Mn3Fe2B2 (Amm2) by r²SCAN -> density 6.79 g/cm³, energy above competing phases 114 meV/atom, cohesive energy 4.64 eV/atom, states at Fermi level 0.37 per eV per atom